We ran r2SCAN on a Ga atom (bonded to 4 O; 2.87 Å from the defect) at interstitial H (charge -1; as H on metal; nearest metals Ga at 1.8 Å, In at 2.0 Å, Zn at 2.3 Å, Ga at 2.9 Å and In at 3.2 Å) in amorphous InGaZnO4 (remark: such values missed their lab check; a learned potential made the glass; usually not the lowest form at this charge; includes a lasting rearrangement of the glass) and found that its ⁷¹Ga NMR quadrupolar coupling parameter C_Q is 16.9 MHz and its quadrupolar asymmetry parameter η_Q is 0.84.